DFT results

* (0001) surface of ruthenium carrying 6.0 Cl per nm² on the terrace, etch step *RuCl + *Cl → RuCl2(g) (the Ru is an adatom, and takes Cl from the terrace), 1.01 nm² slab cell: r2SCAN+rVV10 (remark: not checked against measurements) surface reaction energy before product desorption 0.08 eV, ΔE<sub>r</sub> to the lowest-energy adsorbed product found -0.54 eV
* As substituting for Si at the coincidence interface of C54 TiSi2(001) with Ta-terminated WC-type TaN(0001), one solute atom per 1.38 nm², matched at 7:19 surface cells, rotated by 4.2°, TaN strained by -1.2% and -1.8%, with a the shortest axis and c the longest: DFT (PBEsol) (remark: not checked against measurements; an idealized interface, with no sites tried inside the TaN) energy change on moving the solute from a substitutional site in bulk TiSi<sub>2</sub> to the most stable segregation site -0.35 eV